DFT results

LDA predicts that KBrF2 (#166) has a computed smallest direct gap of 2.553 eV.